First-principles data

r2SCAN run on (101) IrRh4In5 surface (#123), 12.2 Å thick finished: DOS within ~0.2 eV of E_F = 0.460 states/eV per atom
BEEF-vdW run on WPt2Ni2 (C2/m), (100) surface, 9.0 Å film finished: DOS within ~0.2 eV of E_F = 0.889 states/eV per atom
HSE06 run on Pd4Au4Ag, (100)-cut slab, thickness ≈ 8 Å, indices referred to the ordered cell, Li substituted for the outermost Au (remark: doubtful) finished: DOS within ~0.2 eV of E_F = 0.406 states/eV per atom
MS-PBEl run on (110) MgAg8In2 surface (#12), 8.1 Å thick finished: DOS within ~0.2 eV of E_F = 0.306 states/eV per atom
LDA run on Mo2Ru3Ni (#187) finished: DOS within ~0.2 eV of E_F = 1.163 states/eV per atom, maximum spin magnetic moment on a single atom = 0.001 Bohr magnetons
LDA run on (110) ZrV2Ru3 surface (#123), 6.3 Å thick finished: DOS within ~0.2 eV of E_F = 1.115 states/eV per atom
r2SCAN run on (110) SrCa2Zn3 surface (#123), 7.8 Å thick finished: DOS within ~0.2 eV of E_F = 0.818 states/eV per atom
HSE06 run on W5Ag2 (C2/m), (110) surface, 8.7 Å film finished: DOS within ~0.2 eV of E_F = 0.549 states/eV per atom